- W2TeSe3 (space group P-6m2, no. 187), (10-15) surface: r2SCAN+rVV10 (remark: may be polar) surface energy 1.06 J/m²
- LiAg2SbS4 (space group I-4): r2SCAN+rVV10 calculated band gap 1.13 eV
- GaBaKTeO6 (space group F-43m, no. 216): r²SCAN volume 12.4 Å³ per atom
- RbAgTe (space group P-1): the study of doping limits (r2SCAN+rVV10, against HSE06's band edges) p-type doping limit above the valence-band top 0.05 eV, n-type doping limit below the conduction-band bottom 0.99 eV, lower doping limit 0.05 eV
- orthorhombic Mo3Y2O12 (space group Pbcn, no. 60): GGA-PBEsol energy of formation -2.58 eV per atom
- VNiB (space group Pnma): r²SCAN mean surface energy of the equilibrium shape 3.26 J/m², share of the equilibrium shape on its main form of face 34 %, flatness of the equilibrium shape 1, elongation of the equilibrium shape 1.04, sphericity of the equilibrium shape 0.95, formation energy of a 5 nm particle -0.340 eV per atom
- Sr3GeO4(O2) (space group Pbcn): HSE calculated least direct gap 5.30 eV, calculated band gap with spin-orbit coupling 5.29 eV
- TiHf5Sc2N8 (space group P4/mmm, no. 123): LDA bulk modulus 284 GPa
- FeB3 (space group C2/m, no. 12), isolated Cu solute atom: r²SCAN heat of solution of Cu 1.71 eV, heat of solution of Cu at saturation 1.71 eV, change of volume by one atom of Cu 4.6 Å³, excess of the heat at saturation over that from the element 0.00 eV
- SnAlPd4Y2 (space group P4/mmm, no. 123): GGA-PBEsol density 8.58 g/cm³, energy above competing phases 87 meV/atom, states at Fermi level 0.51 per eV per atom
- Sc8Zr7N6 (space group R-3m): r2SCAN, from the Fermi surface mean plasma frequency 2.54 eV
- Al4Ge3Sb4SiO24 (space group Pmm2, no. 25): r2SCAN+rVV10 density-of-states mass of the electrons 0.34 mₑ, density-of-states mass of the holes 1.39 mₑ, electrons' least distance to the next band, among the states near their edge 1.50 eV, electron mass in the lightest direction 0.32 mₑ, electron mass in the heaviest direction 0.36 mₑ, distance from the electrons' edge to the other spin's 0.00 eV
- LaY2O4 (space group R-3m): r2SCAN+rVV10 (remark: the magnetic order is undecided) largest atomic moment 0.11 μB, magnetisation 0.05 T, size of the spin polarisation at Fermi level 1 %
- ZrCuKTeSe2 (space group C2/m, no. 12): r²SCAN volume 26.9 Å³ per atom
- ZrCuH (space group P4/nmm), (110) surface: r²SCAN work function 4.21 eV
- Zn2AlSbSe2 (space group C222): r²SCAN bulk modulus 57 GPa
- Ta2TiC3 (space group Immm, no. 71): r²SCAN bulk modulus 315 GPa
- VS (space group Pmmn, no. 59): GGA-PBEsol density 5.20 g/cm³, energy above competing phases 271 meV/atom, states at Fermi level 1.13 per eV per atom [lab value: VS (phase not stated): density = 4.89 g/cm³ (specific gravity)]
- CoFeTa (space group Imma, no. 74), (100) surface: r²SCAN surface energy 2.95 J/m²
- Zr2CO (space group R-3m, no. 166): r²SCAN shear modulus 121 GPa, Young's modulus 304 GPa
- GeSi2P4 (space group I4/m): r²SCAN density 2.15 g/cm³, energy above competing phases 36 meV/atom, cohesive energy 3.93 eV/atom
- Sc4Pb2N3 (space group P-3m1, no. 164): r²SCAN net moment 0.00 μB per atom
- Sn3Ag2Ni (space group P6_3/mmc, no. 194): r2SCAN+rVV10 density 8.53 g/cm³, energy above competing phases 67 meV/atom, cohesive energy 3.62 eV/atom, states at Fermi level 0.34 per eV per atom
- In31AgP31I (space group R3m, no. 160): HSE calculated band gap 1.14 eV
- Al2S3 (space group R32), (0001) surface: r2SCAN+rVV10 surface energy 0.10 J/m²
- La3KTe4 (space group R-3m, no. 166): r2SCAN+rVV10 net moment 0.00 μB per atom
- Ir3Al3Bi4La2O18 (space group P-3, no. 147): the study of doping limits (r2SCAN, against HSE06's band edges) p-type doping limit above the valence-band top -0.33 eV, n-type doping limit below the conduction-band bottom 2.36 eV
- Li2MgCl4 (space group Fd-3m): r2SCAN+rVV10 shear modulus 15 GPa, Young's modulus 39 GPa
- ZnAl2Ge3Te3 (space group C2/m): r²SCAN density 4.66 g/cm³, energy above competing phases 63 meV/atom, cohesive energy 3.31 eV/atom, states at Fermi level 0.06 per eV per atom
- In4GeTe3Se (space group Pa-3, no. 205): r2SCAN+rVV10 volume 30.4 Å³ per atom
- Bi2AgTe4 (space group R-3m, no. 166): r2SCAN+rVV10 bulk modulus 38 GPa
- MoMnO4 (space group Cmcm, no. 63): r2SCAN+U density 4.22 g/cm³, energy above competing phases 21 meV/atom [lab value: MoMnO4 (monoclinic, C2/m): density = 4.05 g/cm³ (298 K)]